DFT results

[r²SCAN] K₂UTiO₆ [Fm3̄m, cubic]: mass per unit volume = 5.69 g cm⁻³, energy above the convex hull of competing phases = 20 meV per atom, crystal binding energy relative to isolated atoms = 5.88 eV/atom